Computed values

Within ωB97M-V//ωB97X-D3(BJ), gaseous ScCl3(PH3) (name: trichloro(phosphine)scandium) (remark: not checked against measurements) is found to have an ionisation energy (vertical) of 11.08 eV, an ionization energy (adiabatic) of 10.02 eV, an electron affinity (vertical) of 0.46 eV, an EA_ad of 1.17 eV and a vertical detachment energy (VDE) of the anion of 1.68 eV.
gaseous In(vinyl)2 (name: divinylindium) was studied in r2SCAN-D4//ωB97X-D3(BJ) (remark: not checked against measurements), where its ionisation energy (vertical) equals 7.02 eV, its ionization energy (adiabatic) equals 6.00 eV, its electron affinity (vertical) equals 0.93 eV, its EA_ad equals 1.48 eV and its vertical detachment energy (VDE) of the anion equals 1.76 eV.
Within ωB97M-V//ωB97X-D3(BJ), gaseous La(NH2)2 (name: diamidolanthanum) (remark: not checked against measurements) is found to have an ionisation energy (vertical) of 4.89 eV, an ionization energy (adiabatic) of 4.77 eV, an electron affinity (vertical) of 0.62 eV, an EA_ad of 0.64 eV and a vertical detachment energy (VDE) of the anion of 0.66 eV.
Within r2SCAN-D4//ωB97X-D3(BJ), gaseous Zr(O)H (name: hydridooxozirconium) (remark: not checked against measurements) is found to have an ionisation energy (vertical) of 7.13 eV, an ionization energy (adiabatic) of 7.08 eV, an electron affinity (vertical) of 0.91 eV, an EA_ad of 1.14 eV and a vertical detachment energy (VDE) of the anion of 1.16 eV.
gaseous AsH2(iPr) (name: isopropylarsine) was studied in PBE0-D3(BJ)//ωB97X-D3(BJ), where its ionisation energy (vertical) equals 9.12 eV and its ionization energy (adiabatic) equals 8.54 eV.
Within r2SCAN-D4//ωB97X-D3(BJ), gaseous LaCl3(NH3) (name: amminetrichlorolanthanum) (remark: not checked against measurements) is found to have an ionisation energy (vertical) of 9.87 eV, an ionization energy (adiabatic) of 9.53 eV, an electron affinity (vertical) of 0.48 eV, an EA_ad of 0.77 eV and a vertical detachment energy (VDE) of the anion of 1.26 eV.
gaseous TaF5(py) (name: pentafluoro(pyridine)tantalum) was studied in ωB97M-V//ωB97X-D3(BJ) (remark: not checked against measurements), where its ionisation energy (vertical) equals 10.71 eV, its ionization energy (adiabatic) equals 10.28 eV, its electron affinity (vertical) equals 0.66 eV, its EA_ad equals 1.27 eV and its vertical detachment energy (VDE) of the anion equals 1.81 eV.
gaseous Ca(O2CH)2 (name: bis(formato)calcium) was studied in r2SCAN-D4//ωB97X-D3(BJ) (remark: not checked against measurements), where its ionisation energy (vertical) equals 9.87 eV, its adiabatic IE with rearrangement upon ionization equals 9.69 eV, its EA_ad equals 0.36 eV and its vertical detachment energy (VDE) of the anion equals 0.73 eV.